C2H4 adsorbed on Cl-terminated Si(111), with one Cl on each top Si atom, coverage 0.87 per nm², intact
functional: r2SCAN+rVV10
shortest adsorbate-surface H(ads)···Cl(surf) contact (non-bonded): 3.01 Å
largest C-H bond length change, adsorbed minus free molecule: 0.001 Å
largest change in C-C bond length on adsorption: 0.000 Å

SiH(NMe2)3 adsorbed on Si0.5Ge0.5(100)-(2×1), with one Cl on each dimer atom, coverage 0.82 per nm², intact
functional: r2SCAN+rVV10
remark: the gap nearly closes, so it's sensitive to the cell and method; one random arrangement of the alloy
shortest adsorbate-surface H(ads)···Cl(surf) contact (non-bonded): 2.78 Å